formula	symmetry	case	theory	energy measured from that of the Cm ordering with an unlike-pair fraction of 40% [meV/atom]
Mg3Cd2ZnSe6	P1	P1 order with 50% unlike pairs	SevenNet-0+D3(BJ) (machine-learned potential)	-2.946